Calculated properties

We ran HSE06 on r2SCAN+rVV10 geometries on a free-standing (-101) film of 8 cation layers cut from monoclinic (P21/c) Hf0.5Zr0.5O2 (Hf and Zr in alternate planes, at +3% biaxial strain, bare) (remark: not checked against measurements; the k-mesh can miss a band edge) and found that its ionization energy averaged over both surfaces is 7.21 eV, its average electron affinity (EA) of the top and bottom surfaces is 1.60 eV and its theoretical Eg (counting any surface states) is 5.6 eV.
When a freestanding (0001)-oriented film of wurtzite AlN (P63mc, 6 cation layers thick) (2×2 cell, with 2 × (F⁻ added on the positive face and H⁺ added on the negative face) per 33 Å² cell) is calculated with HSE06 on r2SCAN+rVV10 geometries (remark: this method missed its lab check; sensitive to the arrangement of H; the k-mesh can miss a band edge), the ionisation energy from the bulk band edge (polarisation's positive face) is 8.38 eV and the IP (bulk VBM, P⁻ surface) is 7.88 eV.
We ran one-shot HSE06 on r2SCAN+rVV10 orbitals and geometries on a freestanding HfO2 membrane with (-111) faces and 2 cation layers, derived from the monoclinic P21/c polymorph (with 4 H2O taken up on each face per 44 Å² cell) (remark: this method missed its lab check; some molecules are loosely bound and turn easily; sensitive to the arrangement of H; the k-mesh can miss a band edge) and found that its average bulk-referenced IP of the two surfaces is 6.09 eV.
When a free-standing (010) film of 6 cation layers cut from monoclinic (P21/c) ZrO2 (with 1 × (O replaced by 2 Cl) on each face per 27 Å² cell) is calculated with one-shot HSE06 on r2SCAN+rVV10 orbitals and geometries (remark: this method missed its lab check; the k-mesh can miss a band edge), the average bulk-referenced IP of the two surfaces is 9.31 eV.
When a freestanding (10-10)-oriented film of wurtzite ZnO (P63mc, 4 cation layers thick) (bare) is calculated with HSE06 on r2SCAN+rVV10 geometries (remark: this method missed its lab check; the k-mesh can miss a band edge), the average bulk-referenced IP of the two surfaces is 7.12 eV.
When a substrate-free ultrathin film of anatase-type TiO2 (parent space group I41/amd, (100) orientation, 7 cation layers) (bare) is calculated with one-shot HSE06 on r2SCAN+rVV10 orbitals and geometries (remark: not checked against measurements; the k-mesh can miss a band edge), the ionization energy averaged over both surfaces is 8.04 eV.
When an isolated Al2O3(100) slab of 6 cation layers built from the θ phase (C2/m) (indexed on a 11.8 × 2.9 × 5.6 Å cell, 2×1 cell, with 2 × (O replaced by NH) on each face per 33 Å² cell) is calculated with r2SCAN+rVV10 (remark: not checked against measurements; sensitive to the arrangement of H; the k-mesh can miss a band edge), the ionization energy averaged over both surfaces is 5.67 eV, the average electron affinity (EA) of the top and bottom surfaces is 0.88 eV and the theoretical Eg (counting any surface states) is 4.8 eV.